First-principles data

formula & space group & case & theory & remark & result \\
\hline
Au5Cu2 & C2/c & (001) surface, 7.3 Å film & HSE06 & doubtful: it includes the strain energy of another functional's geometry & surface energy 1.0 J m⁻² \\
Ni5Si3 & P63/mcm & Fe substituting for Ni (8-fold site), 1 in 20 & optB88-vdW & - & mean density of states in a window of roughly ±0.4 eV centred on E_F 0.386 states/eV per atom \\
Pt5Ag & P4/mmm & - & r²SCAN & - & mean density of states in a window of roughly ±0.4 eV centred on E_F 1.159 states/eV per atom \\
SrCa2As2 & P-3m1 & - & r²SCAN & - & cell length a 4.811 Å; length of lattice vector c 7.634 Å \\
PbSbO2I & P21/m & (110) facet, 11.0 Å thick film & MS0 & - & ionization energy 6.0 eV \\
Ti6In2N & P4/mmm & - & r2SCAN+SOC & doubtful: it includes the strain energy of another functional's geometry & E_form -0.6 eV per atom \\
Hf3TiBi2P2 & P3m1 & oxygen substituting for phosphorus (OP) (next to 3 Hf and 3 Ti), 25% O doping & TASK & - & mean density of states in a window of roughly ±0.4 eV centred on E_F 0.422 states/eV per atom \\
CuAlF6 & R-3 & neutral Al vacancy, 32-atom cell, from the pure elements & PET-OMat-S (machine-learned potential) & - & defect formation enthalpy ΔH_f 15.5 eV \\
TaNbWMo3 & P21/m & (100) surface, 13.5 Å film & r²SCAN & doubtful & mean density of states in a window of roughly ±0.2 eV centred on E_F 0.612 states/eV per atom \\
gadolinium orthotantalate (GdTaO4) & P2/c & carbon substituting for oxygen (CO) (3-fold site), 12.5% C doping & optB88-vdW+U+SOC & - & theoretical largest eigenvalue gap in the neighborhood of the Fermi level 0.996 eV; theoretical gap between the highest occupied and lowest unoccupied levels 0.427 eV \\
MnCu3In4 & I4/mmm & - & SevenNet-0 (machine-learned potential) & doubtful: the cell and its end members may not have kept one structure & mixing energy relative to MnIn and CuIn in the P4/mmm structure 1.924 meV per atom \\
SnGe11 & P1 & - & SCAN & - & mean density of states in a window of roughly ±0.4 eV centred on E_F 0.035 states/eV per atom \\